DFT results

Within SG4, PdYZn4 [R3m] is found to have a volume per atom of 16 Å3/atom.

BPtRh2Sc [P4/mmm] was studied in HSE06, where its density of states within about 0.2 eV of the Fermi energy equals 0.033 states/eV per atom, its polycrystalline shear modulus in the Voigt-Reuss-Hill approximation equals 97.00 GPa, its isotropic Young's modulus in the Voigt–Reuss–Hill (VRH) scheme equals 253.4 GPa, its elastic stiffness coefficient c11 equals 379.1 GPa, its elastic stiffness coefficient c12 equals 140.0 GPa and its elastic stiffness coefficient c13 equals 123.3 GPa.

Within PBEsol, GeN2Na2 [I4/mmm] (under biaxial strain of -1.5% in the (100) plane) is found to have a volume per atom of 16 Å3/atom.

Within PBEsol, CsI6Rb2Y [R3] (remark: doubtful) is found to have an effective mass of electrons of 3.37 m₀.